Within r2SCAN+rVV10, Hg2SiSe4 (space group I-4, tetragonal) is found to have an average net Bader charge per Hg atom of 0.42 e, an average net Bader charge per Si atom of 2.17 e and an average net Bader charge per Se atom of -0.75 e.
SmPdSn (space group Pnma, orthorhombic) was studied in DFT (r2SCAN), where its average net Bader charge per Sm atom equals 1.55 e, its average net Bader charge per Pd atom equals -1.14 e and its average net Bader charge per Sn atom equals -0.42 e.
Within DFT (r2SCAN), MgZn3Ga (space group P21/m) is found to have an average net Bader charge per Mg atom of 1.56 e, an average net Bader charge per Zn atom of -0.29 e and an average net Bader charge per Ga atom of -0.68 e.
Within r2SCAN+rVV10, Sb2TeSe2 (space group Pnma, orthorhombic) is found to have an average net Bader charge per Sb atom of 0.83 e, an average net Bader charge per Te atom of -0.32 e and an average net Bader charge per Se atom of -0.68 e.
HfCo2P2 (space group I4/mmm, tetragonal) was studied in DFT (r2SCAN), where its average net Bader charge per Hf atom equals 1.81 e, its average net Bader charge per Co atom equals -0.07 e and its average net Bader charge per P atom equals -0.84 e.
Cs2FeCrS4 (space group Fddd, orthorhombic) was studied in r2SCAN+rVV10, where its average net Bader charge per Cs atom equals 0.83 e, its average net Bader charge per Fe atom equals 1.04 e, its average net Bader charge per Cr atom equals 1.29 e and its average net Bader charge per S atom equals -1.00 e.
Within DFT (r2SCAN), Y3RhPt2GaSn2 (space group Amm2) is found to have an average net Bader charge per Y atom of 1.74 e, an average net Bader charge per Rh atom of -1.23 e, an average net Bader charge per Pt atom of -1.84 e, an average net Bader charge per Ga atom of -0.10 e and an average net Bader charge per Sn atom of -0.10 e.
LaNi4Zn (space group P-6m2, hexagonal) was studied in DFT (r2SCAN), where its average net Bader charge per La atom equals 1.45 e, its average net Bader charge per Ni atom equals -0.36 e and its average net Bader charge per Zn atom equals -0.01 e.
Within DFT (r2SCAN), MgCo2Ga (space group P4/mmm, tetragonal) is found to have an average net Bader charge per Mg atom of 1.58 e, an average net Bader charge per Co atom of -0.71 e and an average net Bader charge per Ga atom of -0.15 e.
Rh2Pd3Pt2 (space group P-1, triclinic) was studied in DFT (r2SCAN), where its average net Bader charge per Rh atom equals 0.18 e, its average net Bader charge per Pd atom equals 0.03 e and its average net Bader charge per Pt atom equals -0.22 e.
Within DFT (r2SCAN), Zr5As3S (space group P63/mcm, hexagonal) is found to have an average net Bader charge per Zr atom of 1.31 e, an average net Bader charge per As atom of -1.71 e and an average net Bader charge per S atom of -1.46 e.
Sr2Ag15Zn2 (space group R-3m) was studied in DFT (r2SCAN), where its average net Bader charge per Sr atom equals 1.44 e, its average net Bader charge per Ag atom equals -0.21 e and its average net Bader charge per Zn atom equals 0.12 e.
Within r2SCAN+rVV10, C4H12O6P2 (space group P-1) is found to have an average net Bader charge per C atom of -0.35 e, an average net Bader charge per H atom of 0.25 e, an average net Bader charge per P atom of 3.66 e and an average net Bader charge per O atom of -1.49 e.
Within r2SCAN+rVV10, Li2Pb3Cl8 (space group C2/m) is found to have an average net Bader charge per Li atom of 0.91 e, an average net Bader charge per Pb atom of 1.34 e and an average net Bader charge per Cl atom of -0.73 e.
Ba3SiAs4 (space group Pnma) was studied in r2SCAN+rVV10, where its average net Bader charge per Ba atom equals 1.31 e, its average net Bader charge per Si atom equals 0.99 e and its average net Bader charge per As atom equals -1.23 e.
Within DFT (r2SCAN), CaPtInSn (space group Amm2, orthorhombic) is found to have an average net Bader charge per Ca atom of 1.39 e, an average net Bader charge per Pt atom of -1.57 e, an average net Bader charge per In atom of 0.16 e and an average net Bader charge per Sn atom of 0.01 e.